Computed values

orthorhombic (Pca2_1) HfO2(001) ferroelectric capacitor with Ti-terminated TiN(111) electrodes at zero bias, 8 cation planes thick, rock-salt TiN strained to fit the film, abrupt single-domain model, polarization counted from cubic fluorite, with 1/2 O removed and 1/2 N added for each outermost cation at its top interface, polarized toward the top interface, at the interface that the polarization points toward | r2SCAN+rVV10 (remark: not checked against measurements; the film reconstructed here) | areal density of contacts from the film's Hf to the electrode's Ti 26.7 per nm² | shortest length of contacts from the film's Hf to the electrode's Ti 2.85 Å | mean length of contacts from the film's Hf to the electrode's Ti 3.25 Å